Calculated properties

ZnO, Bi_Zn defect, net spin 0 μB at charge +3 and 1 μB at charge +2 / r²SCAN (remark: one charge would lose its carrier to a band; such values missed their lab check) / effective phonon energy (charge +3, along the +3/+2 configuration coordinate) 23 meV / relaxation energy (charge +2, from the geometry of charge +3) 0.89 eV / Huang Rhys factor (charge +2, from the geometry of charge +3) 29 / effective phonon energy (charge +2, along the +3/+2 configuration coordinate) 27 meV / emission width at 0 K (electron capture at charge +3) 0.34 eV
orthorhombic (Pca2_1) Hf0.5Zr0.5O2(111) ferroelectric capacitor with Ru(0001) electrodes at zero bias, 6 cation planes thick, ordered alloy, hcp Ru strained to fit the film, abrupt single-domain model, polarization counted from cubic fluorite, with Ta in place of the metal of the electrode's first plane at its top interface, polarized toward the top interface / PBEsol on r²SCAN+rVV10 geometries (remark: not checked against measurements; the film became distorted at an interface) / out-of-plane electric field in the film (negative if it opposes the polarization) -3.3 MV/cm
the reaction RuH2(PF3)4* → RuH2(PF3)3* + PF3* on Al-terminated RuAl(100) precovered with 4.3 C2H5 per nm², 1.61 nm² cell / harmonic transition-state theory on optB88-vdW//rev-vdW-DF2 (remark: the same calculation in rev-vdW-DF2 missed its lab check on clean surfaces' barriers; an adsorbed state may be short-lived; only a state on top of the layer, and a chemisorbed one may have been missed; the barrier may be too high, as the path starts above the reactants' lowest state; may be too fast, as any rise to the separated fragments isn't counted) / log10 of the forward rate constant in s⁻¹ (200 °C) -1.1 / log10 of the forward rate constant in s⁻¹ (300 °C) 1.3 / log10 of the forward rate constant in s⁻¹ (400 °C) 2.9
Ge, Co_Ge defect, at the measured lattice, charge -1, spin 1, about C3v symmetry, nucleus: Ge with 4 Ge at 2.45 to 2.46 Å, 6.14 Å from the atom with the most spin, mean of 3 alike / HSE06 (remark: sensitive to the k-mesh; the isotropic part lacks core polarization) / principal ⁷³Ge hyperfine value (smallest in size) -2.47 MHz / principal ⁷³Ge hyperfine value (middle in size) -2.97 MHz / principal ⁷³Ge hyperfine value (largest in size) -3.16 MHz
Mo [Im-3m], Mg-O pair (Mg on Mo's site and interstitial O), 108-site supercell, 1.84 Å apart, sharing 4 host neighbours, O beside 5 Mo / r²SCAN / shortest O-Mo distance 1.95 Å
bare (111)-oriented nickel surface, ordered monolayer of the alcohol C8H18O (R-OH → RO* + ½ H2, R = octyl) / BEEF-vdW on rev-vdW-DF2 geometries (remark: this kind of calculation missed its lab check) / packing density with the lowest energy per molecule (out of 3.85, 4.81 and 5.5) 3.85 molecules/nm²
amorphous 5:1:6 indium-gallium-zinc oxide, Zn atom (neighbours O at 1.91, 1.93, 2.09 and 2.12 Å; nearest metal Zn at 2.80 Å), defect-free, quenched sample 7 / r²SCAN (remark: not checked against measurements; a learned potential made the glass) / initial-state Zn 1s binding-energy shift (relative to its element's mean in the defect-free film) 0.60 eV
AlN, Ir_Al defect, charge 0, spin 1, about C3v symmetry, nucleus: Ir with 4 N at 2.06 to 2.07 Å, part of the defect and with the most spin / HSE06 (remark: transition-metal guests' couplings missed their lab check; the orbital term is left out, and may be large; the isotropic part lacks core polarization; in a test radical the isotropic part was over 25% off the all-electron value) / axial ¹⁹³Ir hyperfine coupling b (A∥ = a + 2b) -21.2 MHz
aqueous cleavage of the Ga-O bond of Ga(OH)2(H2O)-OIn(OH)2(H2O) (a cluster model of an oxide of In, Ga, Zn or Sn, such as IGZO or ITO) by HF with H3O⁺, 3 further explicit waters, etchant at 1 mol/L, its parts already together, a path on which the metal first binds the new group / ωB97M-V/C-PCM//B3LYP-D4 (remark: this method missed its lab check; the change with temperature is unreliable; the metal has fewer neighbors than in many solids, so may react far more easily than its film; the metal may hold too few waters; ωB97M-V's barriers on metals are below measured ones; forms with a further bridge, which can be much lower, were left out) / log10 of the Eyring rate per bond in s⁻¹ (80 °C, 1 mol/L of preassociated etchant) 7.3
interfacial diffusion of Nb along the Ti-terminated Rh(111)–TiN(111) coincidence boundary, matched at 16:13 surface cells, rotated by 13.9°, TiN strained by -0.4% and -0.4% / RPBE (remark: the same calculation in r2SCAN missed its lab check; an idealized interface) / energy of the substitutional Nb above the most stable state of Nb there 0.00 eV
polar orthorhombic (Pca21) HfO2 with Y on 6.25% of the cation sites and compensating vacancies on 1.56% of the O sites, (001) film at 0% biaxial strain, one quasi-random Hf30Y2O63 cell, lowest unconstrained path found for polarization reversal in 32 formula units / LDA (remark: not checked against measurements; the path passes a structure below both polar states) / switching barrier 34.1 meV per formula unit
Al in place of Hf paired with a vacancy of O at the head-to-tail 90° domain wall on (011) in polar orthorhombic (Pca21) HfO2, a twin that exchanges b and c, by the operation (a,c,b), charge +1, defect at (0.5, 0, 0.5) and (0.25, -0.25, 0.75) of the non-polar parent's cell, 3-fold O site, one defect per 74 Å² of wall / LDA on r²SCAN+rVV10 geometries (remark: not checked against measurements; the periodic cell distorts the wall's potential step; uncorrected for its images' field, which can attract the wall) / size of its energy difference between the two domains 0.957 eV
AlN (P63mc) with Sb on 2.78% of the N sites (1.3×10²¹ cm⁻³), periodic array of neutral dopants, at the undoped r2SCAN lattice, no spin-orbit coupling / HSE06 on r²SCAN geometries (remark: not checked against measurements) / number of free carriers per dopant in the host's bands 0.00 / computed band gap of the undoped host 5.582 eV
gaseous SiClI3, name: chlorotriiodosilane / binary-encounter-Bethe (BEB) theory on Hartree-Fock orbitals with an ωB97M-V threshold (remark: this method missed its lab check) / peak total electron-impact ionization cross section 20.5 Å²
amorphous 1:2:1 indium-gallium-zinc oxide, Zn atom (bonded to 4 O; 3.12 Å from the defect) at an O vacancy with one H 3.9 Å away (charge -1; as H on metal; the missing O was bonded to 1 In and 2 Ga; the metals nearest to the vacant site are In at 1.4 Å, Ga at 1.7 Å, Zn at 2.2 Å, Ga at 2.8 Å and Zn at 3.6 Å) / HSE06 on r²SCAN geometries (remark: such values missed their lab check; a learned potential made the glass; metals trap two of the electrons, and in HSE06 such forms are almost never as stable as charge +1) / quadrupole coupling C_Q of ⁶⁷Zn 13.9 MHz
GaN [F-43m], in shear on (111) along [1-10], other stresses relaxed / r²SCAN / strain normal to the plane (at 38.5% shear strain) -1.8 % / strain normal to the plane (at 42% shear strain) -2.1 %
h-BN [P63/mmc, hexagonal], Al_B–B_N, at the measured lattice, charge +2, atom: B with 3 N at 1.53 to 1.67 Å and 1 Al at 2.11 Å, part of the defect / r²SCAN / Bader charge of B (ground state) 1.51 e / change in the Bader charge of B (from the perfect crystal) -0.71 e
β-Si3N4(0001) with 6.0 OH and 6.0 NH per nm², reaction O-H* + InMe3 → O-InMe2* + CH4 (first ligand exchange), 1.50 nm² cell / HSE06-D3(BJ)//r²SCAN+rVV10 with a CCSD(T) cluster correction (remark: r2SCAN+rVV10 missed its lab check on barriers) / activation barrier (from the adsorbed state) 0.80 eV / transition-state energy (relative to the separated reactants) -0.09 eV / reverse barrier (from the adsorbed products) 1.71 eV / overall barrier (largest rise from any state to a later one, desorption included) 0.80 eV
α-cristobalite SiO2(101) surface with 4.9 single silanol groups per nm², O atom (in C6H16O4V; bonded to C and V; accepting an H bond from O; one of 2 alike) of the adsorbed product of the step O-VO(OiPr)2* + H2O → O-V(OH)2(OiPr)2* (earlier: VO(OiPr)3 binds at O-H and loses OiPr as iPrOH), coverage 0.61 per nm² / PBEsol ΔSCF on r²SCAN+rVV10 geometries (remark: its lab check passed, but had no case like this; the product may have lower forms) / core-level O 1s binding energy (from the vacuum level of the adsorbate-free surface, calibrated to one measured line) 537.44 eV / core-level O 1s binding-energy shift (relative to the substrate's own line) -0.50 eV
Rh(acac)3* -> Rh(CH3C(O)CHC(CH2)O)(acac)2* + H* on Rh(111), C2H5 precoverage 3.2 per nm², 1.57 nm² cell, acac: acetylacetonate / optB88-vdW//rev-vdW-DF2 (remark: the same calculation in rev-vdW-DF2 missed its lab check on clean surfaces' barriers) / activation barrier from the adsorbed reactant 0.63 eV / energy of the transition state less that on the clean surface, both relative to the gas 0.78 eV
Cl occupying the oxygen site in amorphous 1:4:1 In-Ga-Zn oxide, Fermi level at the conduction band minimum, against ½Cl2 and ½O2 / HISS (remark: a learned potential made the glass; not checked against measurements) / standard deviation over sites of the formation energy (charge +1) 0.49 eV
amorphous ternary oxide containing indium and gallium in a mole ratio of 1 to 1, O atom (bonded to 3 In and 1 Ga; 3.21 Å from the defect) at an O vacancy (charge +2; the missing O was bonded to 1 In and 2 Ga; nearest metals Ga at 1.8 Å, Ga at 2.3 Å, In at 2.5 Å, In at 3.1 Å and In at 3.4 Å) / LAK on r²SCAN geometries (remark: such values missed their lab check; a learned potential made the glass; the sign means little, as η is near 1) / quadrupole coupling C_Q of ¹⁷O -2.59 MHz
bimolecular oxidative-addition reaction between W(CO)5(g) and PH3(g) producing WH(PH2)(CO)5(g) / ωB97X-D3(BJ) (remark: a species has a lower, rearranged form) / reaction entropy at 298 K and 1 bar -134.3 J/(mol K) / zero-point contribution to the reaction enthalpy 3.0 kJ/mol
initially unpassivated copper (111) surface with bromine adsorbed to an areal density of 18.2 atoms/nm², removal of one surface atom as Cu(g), 0.66 nm² cell / rev-vdW-DF2//r²SCAN+rVV10 (remark: not checked against measurements; a lower structure may exist; a rebuilt layer, which a real surface needn't reach; an upper bound; r2SCAN+rVV10's magnetism here may be an artefact) / removal energy (at the easiest site found, with any ligands taken from the surface) 3.49 eV
MgO, Au_Mg defect, charge 0, spin 1/2, about D4h symmetry / HSE06 / net spin on all the Au atoms 0.54 electrons / net spin on all the Mg atoms 0.01 electrons / net spin on all the O atoms 0.45 electrons
c-BAs, Fe_B defect, charge +1 / PBEsol (partly with r²SCAN force constants) + T-matrix (remark: not checked against measurements; from a small supercell, whose images affect the defect strongly) / lowest resonant phonon-scattering frequency (sharp or broad, from the scattering phase shifts) 3.5 THz
the aqueous cleavage of the Si-N bond of Si(NHSiH3)2F-NHSiH3 (a cluster model of silicon nitride) by acid hydrolysis with H3O⁺, 3 further explicit waters, etchant at 1 mol/L, associative path / ωB97M-V/SMD//B3LYP-D4 (remark: this method missed its lab check) / electronic energy of the third transition state relative to the separated reactants (H transfer) -53.1 kJ/mol / electronic energy of the fourth intermediate relative to the separated reactants (adduct) -74.8 kJ/mol
bixbyite In2O3 [Ia-3], Ir on In's site, on the In site with 6 O neighbours at a mean 2.18 Å, net spin 1 μB at charge +1 and 0 μB at charge 0 / HISS (remark: the carrier changes its orbital on the way; the host also self-traps holes; from an extrapolated curve; such barriers missed their lab check, and real ones can be far lower) / classical capture barrier from the configuration-coordinate curves (hole capture at charge 0) 0.92 eV
gas-phase ligand-exchange reaction SiH(OCH3)3 + AlH3 → SiH2(OCH3)2 + AlH2(CH3O) / ωB97X-D3(BJ) / activation entropy at 298 K and 1 bar (from separated reactants, singlet path) -168.0 J/(mol K) / zero-point contribution to the activation enthalpy (from separated reactants, singlet path) 13.6 kJ/mol
ordered Hf0.5Zr0.5O2 [Pc, monoclinic], Mg_Hf–Ti_Hf, polar orthorhombic phase, Hf and Zr in alternate (001) planes, charge -1, spin 1/2, about C1 symmetry, nucleus: O with 1 Ti at 1.78 Å, 1 Zr at 2.22 Å and 1 Mg at 2.34 Å, 2.71 Å from the atom with the most spin / HSE06 (remark: this charge is never the stable one) / isotropic ¹⁷O hyperfine coupling a -5.12 MHz / axial ¹⁷O hyperfine coupling b (A∥ = a + 2b) -4.33 MHz / quadrupole coupling eQVzz/h of ¹⁷O -0.92 MHz / field-gradient asymmetry η 0.81 / net spin on the atom (in its Voronoi cell) 0.023 electrons / net s spin on the atom (in its PAW sphere) 0.001 electrons
orthorhombic ZrSi2 [Cmcm, orthorhombic], one He atom captured by the Si monovacancy, the lowest of the inequivalent Si sites, He next to 4 Zr and 6 Si, including the vacancy's formation, He taken from He gas, removed Si referred to the pure element / r²SCAN (remark: not checked against measurements) / solution energy (without zero-point energy) 2.17 eV / solution energy (with zero-point energy) 2.23 eV
reaction Ni(iPr-amd)2* → Ni(iPr-amd)* + iPr-amd* on Al/Ni-terminated NiAl(110) precovered with 0.6 iPr-amd per nm², 1.64 nm² cell, iPr-amd: N,N'-diisopropylacetamidinate / RPBE//rev-vdW-DF2 (remark: the layer rearranges into a higher form than its reference, and a lower one may exist; the barrier may be far too high, as the path may not begin at the reactant's lowest pose; the barrier may be far too high, as the top wasn't joined to the reactant; no saddle, as the path falls straight to the products; the reactant is unbound in this method, so this means little) / energy of the proposed path's top above the adsorbed reactant 1.07 eV